crystal	system	functional	remark	log10 of the forward rate per site in s⁻¹ at 250 °C, ignoring the reverse reaction
bare W(110)	reaction ZrCl4 → ZrCl3* + Cl* at a full inhibitor layer of butanethiol (bound by BuSH → C4H9* + S* + ½ H2; 2.7 per nm²), less one molecule per cell,, 1.48 nm² cell, gas at 10 Pa	transition-state theory on r2SCAN+rVV10	not checked against measurements; no saddle was found; the products lie above the transition state; with estimated vibrations	4.2